baddeleyite-type HfO<sub>2</sub>, Al<sub>Hf</sub>–Al<sub>Hf</sub> | HSE06 hybrid DFT (remark: the host may rearrange around Al_Hf–Al_Hf(+2); a lower state of Al_Hf–Al_Hf(+2) may be missing; shallow levels aren't counted) | highest stable charge state 2 e